DFT results

Formula, System, Functional, Remark, Result
bare (100)-oriented silicon surface with asymmetric dimers in a primitive (2×2) pattern, "Si atom (bonded to 4 I) of intact adsorbed SiI4, adsorbate coverage of 0.85 per nm²", r2SCAN ΔSCF on r2SCAN+rVV10 geometries, "its lab check passed, but had no case like this; at best metastable, as a reacted form is lower", initial-state part of the Si 2p3/2 shift (relative to the substrate's own line) 2.99 eV
pristine Ru(0001), "Si atom (bonded to O and 3 C) of intact adsorbed SiMe3(OMe), adsorbate coverage of 0.99 per nm²", r2SCAN ΔSCF on r2SCAN+rVV10 geometries, not checked against measurements, "initial-state part of the Si 2p3/2 shift (relative to Si bonded to O and 3 C in gaseous SiMe3(OMe), after adding the adsorbate-free surface's work function) 1.90 eV"
bare Co(0001), "Si atom (bonded to 2 N and 2 C) of intact adsorbed SiMe2(NMe2)2, coverage 1.19 per nm²", r2SCAN ΔSCF on r2SCAN+rVV10 geometries, not checked against measurements, "initial-state part of the Si 2p3/2 shift (relative to Si bonded to 2 N and 2 C in gaseous SiMe2(NMe2)2, after adding the adsorbate-free surface's work function) 2.69 eV"
bare Mo(110), "Si atom (bonded to O and 3 C) of intact adsorbed SiMe3(OEt), coverage 0.89 per nm²", r2SCAN ΔSCF on r2SCAN+rVV10 geometries, not checked against measurements, "initial-state part of the Si 2p3/2 shift (relative to Si bonded to O and 3 C in gaseous SiMe3(OEt), after adding the adsorbate-free surface's work function) 1.96 eV"
clean AlN(10-10) surface, "Si atom (bonded to 2 H and 2 Cl) of intact adsorbed SiH2Cl2, adsorbate coverage of 1.08 per nm²", r2SCAN ΔSCF on r2SCAN+rVV10 geometries, "not checked against measurements; at best metastable, as a reacted form is lower", initial-state part of the Si 2p3/2 shift (relative to Si bonded to 2 H and 2 Cl in gaseous SiH2Cl2) 1.23 eV
adsorbate-free CoSi2(111) cut to expose an intact Si-Co-Si sandwich layer, "Si atom (bonded to 3 C and N) of intact adsorbed SiMe3(NMe2), adsorbate coverage of 0.91 per nm²", r2SCAN ΔSCF on r2SCAN+rVV10 geometries, not checked against measurements, "initial-state part of the Si 2p3/2 shift (relative to Si bonded to N and 3 C in gaseous SiMe3(NMe2), after adding the adsorbate-free surface's work function) 2.26 eV"
clean TiN(100) surface, "Si atom (in C4H12NSi; bonded to N and 2 C, and to Ti of the surface) of the adsorbed product of the step SiMe2(NMe2)2 → SiMe2(NMe2)* + NMe2*, adsorbate coverage of 0.86 per nm²", r2SCAN ΔSCF on r2SCAN+rVV10 geometries, not checked against measurements; the product may have lower forms, "initial-state part of the Si 2p3/2 shift (relative to Si bonded to 2 N and 2 C in gaseous SiMe2(NMe2)2, after adding the adsorbate-free surface's work function) -0.74 eV"
β-Si3N4(0001) surface with 6.0 NH2 and 6.0 NH groups per nm², "Si atom (in ClHSi; bonded to H and Cl, and to N of the surface) of the adsorbed product of the step N-SiH2Cl* + H → N-SiHCl* + H2 (earlier: SiH2Cl2 binds at N-H and loses Cl as HCl), adsorbate coverage of 0.67 per nm²", r2SCAN ΔSCF on r2SCAN+rVV10 geometries, "its lab check passed, but had no case like this; the product may have lower forms", initial-state part of the Si 2p3/2 shift (relative to the substrate's own line) 0.81 eV